DFT-r2SCAN predicts that the (100) Bi2 Ca1 O6 surface in No. 136 (terminated by O over 2 O and CaBi2) has an out-of-plane displacement of outer oxygen atoms (positive away from the slab centre) of 0.09 Å. r2SCAN+rVV10 with HSE06 band edges gives P63/mmc Tc(10-10) on Fm-3m PbS(100) (remark: this method failed a lab check: a barrier's change between two metals on one substrate) a Φ_Bn of 0.14 eV. DFT-HSE06 gives an interstitial hydrogen atom in melt-quenched amorphous Nb28.57O71.43 (remark: this method missed its lab check; a learned potential made the glass; only 2 of 6 sites gave a value) a 1σ site-to-site variation in the vertical trap level above E_V, charge state change -1 to 0 of 1.80 eV. DFT-r2SCAN predicts that Br12 K4 Mn3 Na1 in No. 229 has a magnetic Curie temperature of 123 K, a magnetic transition temperature from mean-field theory (MFT) of 228 K, a Weiss temperature of 228 K and a width of the magnon spectrum of 56 meV. r2SCAN+rVV10 predicts that C7H5Cl2N3 in No. 2 has an average net Bader charge per H atom of 0.18 e. DFT-r2SCAN gives AuHfN in I4/mmm an electric field gradient V_zz at Au of 37.6 ×10²¹ V/m², a η of the EFG at Au of 0.21, a magnitude of the Au quadrupole coupling constant of 497 MHz, a highest NQR transition frequency for Au of 250 MHz and an electric field gradient V_zz at Hf of 23.0 ×10²¹ V/m². HSE06 + spin-orbit coupling predicts that p-type conduction in lithium propionate (C3H5LiO2) in No. 14 (remark: The holes are so heavy that they may hop rather than move in bands, which the calculation assumes) has a Seebeck coefficient at 900 K and a carrier concentration of 1e+18 cm⁻³ of 921 μV/K, a Seebeck coefficient at 900 K and a carrier concentration of 1e+19 cm⁻³ of 723 μV/K, a Seebeck coefficient at 900 K and a carrier concentration of 1e+20 cm⁻³ of 524 μV/K and a Seebeck coefficient at 900 K and a carrier concentration of 1e+21 cm⁻³ of 325 μV/K. r2SCAN with HSE06 band edges predicts that O vacancy in CuNb13O33 in C2/m (site 4i at 0.2 0 0.53, in the growth that favours it most) (remark: further charges may be stable; By its imaginary polar vibration the perfect crystal would distort at 0 K, and these numbers are for the undistorted form) has a formation energy in the +2 charge state with the Fermi level at the valence band maximum of -0.96 eV and a formation energy in the +1 charge state with the Fermi level at the valence band maximum of 1.01 eV. r2SCAN+U gives Ca1 La7 Mn8 O24 in No. 123 a ΔE_hull of 18 meV per atom, a Fermi-level density of states of 0.09 per eV per atom, a bare Sommerfeld coefficient of 8.8 mJ/(mol K²) and a density of 6.43 g/cm³. r2SCAN + spin-orbit coupling gives Cd1 Mn2 O6 Sn1 in No. 146 a magnetocrystalline anisotropy energy per unit volume of 0.052 MJ/m³ and a MAE of 0.019 meV per magnetic atom. DFT-r2SCAN predicts that Al1 Cr2 Mn1 in No. 216 has a m(Mn) of 3.58 μ_B. DFT-r2SCAN predicts that Er2 Mg1 in No. 139 has a ΔE_hull of 12 meV per atom.